DFT results

transition-state theory on optB88-vdW//r2SCAN+rVV10 (no better than guessing on published processes) run on bare TiN(100) vs. a-SiO2, σ(OH) = 4.1 nm⁻², initial uptake of (2,4-dimethylpentadienyl)(ethylcyclopentadienyl)ruthenium after the inhibitor butylphosphonic acid (100 Pa; a layer with a one-molecule gap in each cell wherever it stays), precursor supplied at 10 Pa (remark: r2SCAN+rVV10 missed its lab check on sticking probabilities; first steps on ideal surfaces, not a film's selectivity; one patch of a glass that a learned potential made; the slab has a lower form; this approach missed its lab check on selectivity; uptake on SiO2 is rough; uptake on TiN(100) may be too low) finished: log₁₀ of the uptake selectivity ratio, TiN(100) over SiO2, at 150 °C = -46.8, log₁₀ of the uptake selectivity ratio, TiN(100) over SiO2, at 250 °C = -36.9, log₁₀ of the uptake selectivity ratio, TiN(100) over SiO2, at 350 °C = -31.7